Simulation summary

formula	space group	theory	single-crystal elastic constant C11 [GPa]	single-crystal elastic constant C12 [GPa]	single-crystal elastic constant C13 [GPa]	single-crystal elastic constant C22 [GPa]	single-crystal elastic constant C23 [GPa]	single-crystal elastic constant C33 [GPa]
Ag4PdF7	P1	r2SCAN meta-GGA	73.1	60.1	53.5	80.2	62.8	94.2